Formula & Space group & Theory & Lattice vibrational free energy at 50 K [meV atom⁻¹] & Lattice vibrational free energy at 100 K [meV atom⁻¹] & Lattice vibrational free energy at 200 K [meV atom⁻¹] & Lattice vibrational free energy at 298 K [meV atom⁻¹] & Lattice vibrational free energy at 600 K [meV atom⁻¹] & Lattice vibrational free energy at 1000 K [meV atom⁻¹] \\
\hline
orthorhombic strontium metasilicate & Pna21 & r2SCAN & 80 & 79 & 69 & 52 & -32 & -197 \\